DFT results

r²SCAN predicts that Y3NiIn3Sn2 (space group P-62m) has an average net Bader charge per Y atom of 1.57 e, an average net Bader charge per Ni atom of -0.90 e, an average net Bader charge per In atom of -0.30 e and an average net Bader charge per Sn atom of -1.46 e.

r²SCAN gives KYbW2O8 (space group C2/c) an average net Bader charge per K atom of 0.88 e, an average net Bader charge per Yb atom of 2.26 e, an average net Bader charge per W atom of 3.09 e and an average net Bader charge per O atom of -1.16 e.

r²SCAN predicts that Ru2TiGe (space group P4/mmm) has an average net Bader charge per Ru atom of -0.80 e, an average net Bader charge per Ti atom of 1.47 e and an average net Bader charge per Ge atom of 0.13 e.

r²SCAN gives La2Sc2CSb2 (space group I4/mmm) an average net Bader charge per La atom of 1.40 e, an average net Bader charge per Sc atom of 1.58 e, an average net Bader charge per C atom of -2.16 e and an average net Bader charge per Sb atom of -1.91 e.

r²SCAN predicts that Sr2NiPtN (space group P4/mmm) has an average net Bader charge per Sr atom of 1.39 e, an average net Bader charge per Ni atom of 0.13 e, an average net Bader charge per Pt atom of -1.46 e and an average net Bader charge per N atom of -1.46 e.

r²SCAN gives BaAg2Ge2 (space group I4/mmm) an average net Bader charge per Ba atom of 1.28 e, an average net Bader charge per Ag atom of -0.23 e and an average net Bader charge per Ge atom of -0.41 e.

r²SCAN predicts that Na2CaEuF8 (space group I-4m2) has an average net Bader charge per Na atom of 0.91 e, an average net Bader charge per Ca atom of 1.70 e, an average net Bader charge per Eu atom of 2.46 e and an average net Bader charge per F atom of -0.75 e.

r2SCAN+U predicts that Ba2FeCmO6 (space group Fm-3m) has an average net Bader charge per Ba atom of 1.58 e, an average net Bader charge per Fe atom of 1.96 e, an average Bader charge of Cm of 2.22 e and an average net Bader charge per O atom of -1.22 e.

r²SCAN predicts that LiBaEuO3 (space group Cmcm) has an average net Bader charge per Li atom of 0.87 e, an average net Bader charge per Ba atom of 1.53 e, an average net Bader charge per Eu atom of 1.96 e and an average net Bader charge per O atom of -1.45 e.

r²SCAN predicts that V2MnFe (space group Fm-3m) has an average net Bader charge per V atom of 0.68 e, an average net Bader charge per Mn atom of -0.59 e and an average net Bader charge per Fe atom of -0.76 e.

r²SCAN predicts that La3BeInS7 (space group P6_3) has an average net Bader charge per La atom of 1.95 e, an average net Bader charge per Be atom of 1.68 e, an average net Bader charge per In atom of 1.37 e and an average net Bader charge per S atom of -1.27 e.

r²SCAN gives FePt2Cu (space group I4/mmm) an average net Bader charge per Fe atom of 0.94 e, an average net Bader charge per Pt atom of -0.63 e and an average net Bader charge per Cu atom of 0.31 e.

r2SCAN+U gives Co3OF5 (space group Amm2) an average net Bader charge per Co atom of 1.63 e, an average net Bader charge per O atom of -1.05 e and an average net Bader charge per F atom of -0.77 e.

r²SCAN predicts that CrAgAl2 (space group P4/mmm) has an average net Bader charge per Cr atom of -0.46 e, an average net Bader charge per Ag atom of -0.82 e and an average net Bader charge per Al atom of 0.64 e.

r²SCAN gives hexagonal Na3P (space group P63/mmc) an average net Bader charge per Na atom of 0.77 e and an average net Bader charge per P atom of -2.32 e.

r²SCAN gives MnGeO (space group P1) an average net Bader charge per Mn atom of 1.31 e, an average net Bader charge per Ge atom of 0.01 e and an average net Bader charge per O atom of -1.32 e.

r2SCAN+rVV10 predicts that ScSe3 (space group Cmcm) has an average net Bader charge per Sc atom of 1.76 e and an average net Bader charge per Se atom of -0.59 e.

r2SCAN+rVV10 predicts that Cs5As2Br2 (space group Cmce) has an average net Bader charge per Cs atom of 0.75 e, an average net Bader charge per As atom of -1.03 e and an average net Bader charge per Br atom of -0.83 e.

r²SCAN gives Hf4MnGa3 (space group Pmm2) an average net Bader charge per Hf atom of 1.30 e, an average net Bader charge per Mn atom of -1.02 e and an average net Bader charge per Ga atom of -1.39 e.

r²SCAN predicts that TmRu4B4 (space group I4_1/acd) has an average net Bader charge per Tm atom of 1.75 e, an average net Bader charge per Ru atom of -0.20 e and an average net Bader charge per B atom of -0.24 e.

r2SCAN+rVV10 gives Fr2RbAsCl6 (space group Fm-3m) an average net Bader charge per Fr atom of 0.90 e, an average net Bader charge per Rb atom of 0.84 e, an average net Bader charge per As atom of 1.39 e and an average net Bader charge per Cl atom of -0.67 e.

r²SCAN gives Mg2Pt5Cu (space group I4/mmm) an average net Bader charge per Mg atom of 1.65 e, an average net Bader charge per Pt atom of -0.69 e and an average net Bader charge per Cu atom of 0.15 e.

r²SCAN predicts that Y2Hf4Al3C3 (space group C2/c) has an average net Bader charge per Y atom of 1.69 e, an average net Bader charge per Hf atom of 1.56 e, an average net Bader charge per Al atom of -1.02 e and an average net Bader charge per C atom of -2.19 e.

r²SCAN predicts that CuIn3P2S2 (space group P-4m2) has an average net Bader charge per Cu atom of 0.52 e, an average net Bader charge per In atom of 1.09 e, an average net Bader charge per P atom of -0.97 e and an average net Bader charge per S atom of -0.92 e.